First-principles data

Q: What does GGA-PBEsol give for the neutral $\mathrm{V_{C}}$ defect (site 2 of 2) in 4H-silicon carbide (#186) (72-site supercell) (remark: doubtful: the moment doesn't fit the electron count, so bands are partly filled on this k-mesh)?
A: The total spin magnetic moment of the cell is 1.268 Bohr magnetons and the maximum local spin moment is 0.191 Bohr magnetons.

Q: What does LDA give for the $\mathrm{Cd_{Al}}$ defect in LaYAl$_2$O$_6$ (#155) (on 1 of 8 sublattice sites)?
A: The total spin magnetic moment of the cell is 1 Bohr magnetons and the maximum local spin moment is 0.104 Bohr magnetons.

Q: What does HSE06 give for the $\mathrm{Sb_{Se}}$ defect in a sheet of In$_2$SeS (on 1 of 8 sublattice sites) (remark: doubtful)?
A: The ionization potential (IP) is 6.22 eV.

Task: estimate the LDA result for the $\mathrm{O_{F}}$ defect in Ag$_2$F (silver subfluoride) (#164) (on 1 of 9 sublattice sites).
Answer: DOS within ~0.4 eV of E$_F$ 0.117 states/eV per atom

Q: What does GGA-PBEsol give for the (010) surface of Ge5STe4 (Cm) (6.1 Å film)?
A: The ionization potential (IP) is 4.77 eV.

Q: What does LDA give for a nanosheet of WMoS$_2$Te$_2$ (#8) (2-layer)?
A: The ionization potential (IP) is 5.19 eV.

Task: estimate the GGA-PBE result for the (110) surface of CoNiCu (I4mm) (5.3 Å film).
Answer: surface energy per unit area 2.06 J/m2

Q: What does GGA-PBE give for the (110) surface of Li4C2PN3 (Amm2) (8.0 Å film) (remark: doubtful: it includes the strain energy of another functional's geometry)?
A: The surface energy per unit area is 0.10 J/m2.